DFT results

vdW-DF2 run on RbCrS2O8 (P-3) finished: formation energy from the elements = -1.76 eV/atom
hybrid DFT (HSE06) run on Ti8Ni (I4/mmm) (remark: doubtful: it includes the strain energy of another functional's geometry) finished: formation energy from the elements = 0.09 eV/atom
BEEF-vdW run on URhSb (F-43m) finished: formation energy from the elements = -0.56 eV/atom
r2SCAN+rVV10 run on Co₂Mo₂Si₃Ge (#99) finished: formation energy from the elements = -0.07 eV/atom
DFT (PBEsol) run on Ta2CoAl4 (Cm) finished: formation energy from the elements = -0.20 eV/atom
DFT (PBEsol) run on ZnCd2S2Se (I4mm) finished: formation energy from the elements = -0.46 eV/atom
hybrid DFT (HSE06) run on CrWPt6 (P-6m2) finished: formation energy from the elements = -0.31 eV/atom
hybrid DFT (HSE06) run on Na₂MgHgF₆ (#146), R3 order with 77% unlike pairs finished: formation energy from the elements = -2.69 eV/atom
DFT (r2SCAN) run on Co₄NiVS₈ (#160) finished: formation energy from the elements = -0.67 eV/atom
r2SCAN+rVV10 run on FePt₅ (#65) (remark: doubtful: it includes the strain energy of another functional's geometry) finished: formation energy from the elements = -0.21 eV/atom
PET-MAD-S 1.6 (machine-learned potential) run on GaAl₄N₂P₃ (#160) finished: formation energy from the elements = -0.64 eV/atom
hybrid DFT (HSE06) run on La₃TiO (#221) (remark: doubtful: it includes the strain energy of another functional's geometry) finished: formation energy from the elements = -0.92 eV/atom